Computed values

Task: estimate the DFT-PBEsol result for Co4Rh (No. 87) (+1% equibiaxial strain in (001)) (remark: without LO-TO splitting).
Answer: highest-frequency Γ mode without LO–TO splitting 242 cm⁻¹